{"compound": "ZnN6", "space_group": "C2", "method": "DFT-HSE06", "unit cell dimension a [Å]": 11.17, "cell parameter along the b axis [Å]": 5.748, "cell length c [Å]": 7.231, "mass per unit volume [g/cm³]": 2.379, "average nearest-neighbor distance ⟨d_NN⟩ [Å]": 1.281, "β (conventional cell) [degrees]": 116.0}
{"compound": "Pb5S2Se2Te", "space_group": "C2/m", "system": "-2.25% [010] uniaxial strain", "method": "DFT-HSE06", "unit cell dimension a [Å]": 13.76, "cell parameter along the b axis [Å]": 6.064, "cell length c [Å]": 9.734, "mass per unit volume [g/cm³]": 7.995, "average nearest-neighbor distance ⟨d_NN⟩ [Å]": 2.971, "d_min(S–first shell) [Å]": 2.913}